## Ca₃Ge₃Te₂S₄ (space group P-3m1)
an independent-particle absorption spectrum (r²SCAN, shifted to HSE06's gap) results
electronic permittivity by independent particles: 15.67
long-wave birefringence by independent particles: 0.233
long-wave refractive index by independent particles: 3.96
spread of the onset of absorption between polarisations: 0.55 eV
computed height of the onset of absorption above the band gap: 0.04 eV

## BaTe₂O₆ (space group P312)
r²SCAN+rVV10 with independent particles and HSE06's gap results
electronic permittivity by independent particles: 4.18
Abbe number: 16.4
spread of the onset of absorption between polarisations: 0.09 eV
absorption coefficient at 589 nm: 0.00 per μm

## Ga₂InSe₃ (space group C2/m)
r²SCAN+rVV10 with independent particles and HSE06's gap results
electronic permittivity by independent particles: 7.35
spread of the onset of absorption between polarisations: 1.30 eV
limiting solar efficiency of a film 500 nm thick: 25.1 %
absorption coefficient at 589 nm: 1.77 per μm

## vacancy-ordered double perovskite Rb2TeCl6 (space group Fm-3m)
r²SCAN+rVV10 with independent particles and HSE06's gap results
electronic permittivity by independent particles: 3.99
Abbe number: 11.5
spread of the onset of absorption between polarisations: 0.00 eV
limiting solar efficiency of a film 500 nm thick: 1.3 %
absorption coefficient at 589 nm: 0.00 per μm

## YOBr₂ (space group C2/m)
r²SCAN+rVV10 with independent particles and HSE06's gap results
electronic permittivity by independent particles: 3.97
Abbe number: 24.3
absorption coefficient at 589 nm: 0.00 per μm

## HgRaTeS (space group Cmc2₁)
r²SCAN with independent particles and vdW-DF-cx's gap results
electronic permittivity by independent particles: 9.13
spread of the onset of absorption between polarisations: 0.37 eV

## CaCd(SeCN)4 (space group P-1), gap: own, wavelength: 589, thickness: 500
r²SCAN with independent particles and r²SCAN's gap results
electronic permittivity by independent particles: 4.01